r2SCAN+rVV10 gives monoclinic C$_{12}$H$_{16}$O$_3$S (P2$_1$) a volume of 8.7 Å³ per atom.
r2SCAN gives NaVN2 (I-42d) a quadrupole coupling size (V) of 0.088 MHz, a highest NQR line (V) of 0.019 MHz, a field gradient Vzz (N) of -1.08 ×10²¹ V/m², a field gradient's asymmetry (N) of 0.62, a quadrupole coupling size (N) of 0.536 MHz and a highest NQR line (N) of 0.485 MHz.
r2SCAN+rVV10 predicts that trigonal bismuth(III) iodide (BiI$_3$) (P-31m) has a nearest neighbours (Bi–I) of 3.09 Å.
r2SCAN gives Hf3Rh2Cu (P4/mmm) a wavelength (dip in reflectance) of 410 nm and a reflectance (dip in reflectance) of 29 %.
r2SCAN gives tetragonal PdNiCa$_2$N (P4/mmm) a permittivity at 633 nm (ε1) of 3.3 and a permittivity at 633 nm (ε2) of 16.
HSE06 predicts that orthorhombic CuTmCaSe$_2$S (Cmcm) (remark: 4f levels left out) has a computed band gap of 1.90 eV.
r2SCAN predicts that orthorhombic CrW$_3$B$_3$ (Cmcm) has a resistivity times mean free path along worst axis of 12.8 ×10⁻¹⁶ Ω m².
r2SCAN+SOC gives monoclinic KH$_2$At (P2$_1$/m) a valence spin splitting of 0.00 meV, a valence spin splitting coefficient α of 0.00 eV Å, a conduction spin splitting of 0.00 meV and a conduction spin splitting coefficient α of 0.00 eV Å.